DFT results

[r2SCAN] low-density amorphous InGaZnO4 (5.53 g/cm³), H atom (of a hydroxyl; nearest O at 1.020 and 1.55 Å; its O has Zn at 1.98 Å (which has 4 O), In at 2.15 Å (5 O), In at 2.49 Å (6 O)) at interstitial H (charge +1; as a hydroxyl; nearest metals Zn at 2.3 Å, Ga at 2.5 Å, In at 2.6 Å, Zn at 2.8 Å and In at 2.9 Å) (remark: such values missed their lab check, which had only other elements; a learned potential made the glass): ²H quadrupole coupling C_Q (eQV_zz/h) = 0.152 MHz, quadrupolar asymmetry parameter ηQ = 0.05
[transition-state theory on optB88-vdW//r²SCAN+rVV10] methylated a-SiO2 (SiOCH model) with 2.8 Si-CH3 and 1.4 OH per nm², 1,2,4-triazole adsorbed, 1.45 nm² cell (remark: not checked against measurements; one patch of a glass that a learned potential made; the slab may have a lower form): Arrhenius activation energy for molecular desorption (250 °C) = 1.01 eV, log10[k_des,mol (s⁻¹)] at 150 °C = 5.2, log10[k_des,mol (s⁻¹)] at 250 °C = 7.5, log10[k_des,mol (s⁻¹)] at 350 °C = 9.1, log10[k_des,mol (s⁻¹)] at 450 °C = 10.2
[RPBE//rev-vdW-DF2] cyclo[CCCHCHCH] adsorbed on Sc/Si-terminated ScSi(010) (axes c < a < b) (remark: the same calculation in rev-vdW-DF2 missed its lab check): formation energy referenced to gas-phase CH4 and H2 = 6.79 eV
[ωB97M-V//ωB97X-D3(BJ)] gas-phase dissociation Ru(MeCp)H → RuH + MeCp (remark: not checked against measurements): bond cleavage energy at 0 K = 3.72 eV
[r²SCAN on HSE06 geometries] Si, boron–manganese defect pair (B_Si–Mn_i), charge 0, spin 2, about Cs symmetry, nucleus: Si with 4 Si at 2.35 to 2.46 Å and 1 Mn at 2.46 Å, 2.46 Å from the atom with the most spin, mean of 2 alike (remark: the isotropic part lacks core polarization): ²⁹Si Fermi contact term = 1.89 MHz, b(²⁹Si) (A∥ = a + 2b) = 1.68 MHz
[ωB97M-V//ωB97X-D3(BJ)] dissociation of gaseous TiOI⁺ into TiI and O⁺ (remark: not checked against measurements; unsure, as CCSD(T) disagrees): ΔE of dissociation at 0 K = 12.61 eV
[r²SCAN+rVV10] RuO2(101)/PbZr0.5Ti0.5O3(001)/RuO2(101) capacitor (P4mm film, O-terminated electrodes) under short-circuit conditions, 11 cation planes thick, ending in PbO, ordered alloy, rutile RuO2 strained to fit the film, single domain (remark: not checked against measurements): mean bulk cation–anion polar displacement along the out-of-plane direction = 0.42 Å
[ωB97M-V without VV10//ωB97X-D3(BJ)] gaseous SiCpMe2, name: (cyclopentadienyl)dimethylsilicon: dipole moment μ = 0.75 D
[LAK on r²SCAN geometries] a-In–Ga–Zn–O with cation ratio In:Ga:Zn = 5:1:3, O atom (bonded to 2 In, 1 Ga and 1 Zn; to 3 In and 1 Ga without the defect; 3.68 Å from the defect) at an O vacancy holding two H (charge +2; as one H on metal and a hydroxyl; the missing O was bonded to 3 In and 1 Zn; nearest metals In at 2.1 Å, In at 2.1 Å, In at 2.6 Å, Zn at 2.7 Å and In at 3.6 Å) (remark: such values missed their lab check; a learned potential made the glass; includes a lasting rearrangement of the glass): ¹⁷O quadrupole coupling constant (C_Q) = 3.30 MHz
[transition-state theory on rev-vdW-DF2//r²SCAN+rVV10] amorphous HfO2 surface with an OH density of 6.7 nm⁻², reaction O-H* + SiPh(OMe)3 → O-SiPh(OMe)2* + MeOH (SiPh(OMe)3 = trimethoxy(phenyl)silane), 1.19 nm² cell, gas at 10 Pa (remark: not checked against measurements; one patch of a glass that a learned potential made): EA (Arrhenius) for volatile product desorption at 250 °C = 0.46 eV, log10 k in s⁻¹ for the product desorption step at 250 °C = 12.0
[rev-vdW-DF2//r²SCAN+rVV10] fluorinated wurtzite ZnO(10-10) with 11.9 F/nm², ligand transfer F* + Ga(CH3)3 → CH3* + GaF(CH3)2, which hands CH3 to a top Zn atom (originally bonded to 4 F and 1 O), 1.34 nm² cell (remark: r2SCAN+rVV10 missed its lab check on barriers; a higher saddle may lie on the way; a lower path may exist; the barrier may be largely the molecule's release from another site; the surface is metastable, as it has a lower form): reaction barrier with respect to the adsorbed reactant = 0.18 eV, transition-state energy relative to the separated reactants = -0.42 eV, Ea,rev (from the adsorbed products) = 0.58 eV, effective activation energy Ea,eff (largest uphill climb from any state to a later one, desorption included) = 1.15 eV
[harmonic transition-state theory on rev-vdW-DF2] *SiHN(C(CH3)(NCH3))(CH3) → *Me-amd + *SiH on NiSi2(111) (Si-term.), Me-amd: N,N'-dimethylacetamidinate (remark: this method missed its lab check on barriers; the barrier may be too low, as DFT didn't follow the whole path): log10(kf/s⁻¹) at 200 °C = 6.8, log10(kf/s⁻¹) at 300 °C = 8.0, log10(kf/s⁻¹) at 400 °C = 8.9, log₁₀(k_−1/s⁻¹), reverse step, per site with θ = 1 for each reacting adsorbate, T = 300 °C = 7.7
[HSE06-D3(BJ)//r²SCAN+rVV10] CuCl2(001), ligand transfer Cl* + H(Me2amd) → Me2amd* + HCl (Me2amd = N,N'-dimethylacetamidinate), which hands Me2amd to a top Cu atom (originally bonded to 4 Cl), 1.67 nm² cell (remark: r2SCAN+rVV10 missed its lab check on barriers; a higher saddle may lie on the way; a lower magnetic state may exist; a lower path may exist; a surface atom is also pulled from its site; its electronic state is in doubt; the saddle may be that of another motion): reaction barrier with respect to the adsorbed reactant = 2.21 eV, transition-state energy relative to the separated reactants = 1.74 eV, Ea,rev (from the adsorbed products) = -0.13 eV
[PBEsol ΔSCF on r²SCAN+rVV10 geometries] clean (0001) face of Al2O3 in the alpha phase, C atom (bonded to 3 H and C; 2.7 Å above the adsorbate-free surface's top heavy atom) of intact adsorbed Ru(EtCp)2, coverage 0.73 per nm² (remark: its lab check passed, but had no case like this): EB(C 1s) (adsorbate-free surface E_vac = 0, calibrated to one experimental line) = 290.65 eV
[r²SCAN+rVV10] BPSG (Si28B6P4O75 model, Si:B:P = 14:3:2), reaction Si-O + H2 → Si-H + H-O of one molecule with one Si-O bond, at one 1.62 Å bond picked as typical, with the attacked Si bonded to 4 O, and the leaving O to 2 Si at an angle of 143° to the bond (remark: barely checked against measurements; the glass is a bond-switching model; probably about 0.2 eV too low, to judge by coupled cluster on molecules; a higher saddle may lie on the way): TS energy (relative to the isolated molecule and bare glass) = 2.71 eV, transition-state energy above the molecule's lowest state beside the bond = 2.70 eV
[rev-vdW-DF2] the reaction CH3NC(CH3)NCH* → CH2NC(CH3)NCH* + H* on Al/Co-terminated CoAl(110) (remark: this method missed its lab check): barrier height from the adsorbed reactant to the transition state = 0.72 eV